Simulation summary

r2SCAN gives Zn2SeTe (I-42d) a harmonic mean of the directional hole effective masses of 0.298 m_0.

PBEsol gives InKSiGeO$_6$ (C2) (remark: doubtful) a harmonic mean of the directional hole effective masses of 3.690 m_0.

PBEsol predicts that Zn$_2$SiO$_4$ (I$\bar{4}$2m) has a harmonic mean of the directional hole effective masses of 1.751 m_0, a Hill shear modulus of 35.58 GPa, a Young's modulus (Voigt–Reuss–Hill average) of 96.14 GPa, an elastic constant C$_{11}$ of 138.5 GPa and an elastic constant C$_{12}$ of 87.47 GPa.

vdW-DF-C09 predicts that TlY$_2$RbSe$_4$ (P$\bar{6}$m2) has a harmonic mean of the directional hole effective masses of 0.641 m_0.

r2SCAN predicts that ZrAl$_2$BaO$_6$ (P$\bar{3}$m1) has a harmonic mean of the directional hole effective masses of 1.400 m_0.

LDA predicts that NbAlO$_4$ (I4$_1$md) has a harmonic mean of the directional hole effective masses of 1.751 m_0.

r2SCAN predicts that SrB$_2$SiO$_6$ (R$\bar{3}$) (remark: doubtful) has a harmonic mean of the directional hole effective masses of 2.377 m_0.

PBEsol gives CaZnSSe (P-4m2) (remark: doubtful) a harmonic mean of the directional hole effective masses of 1.294 m_0.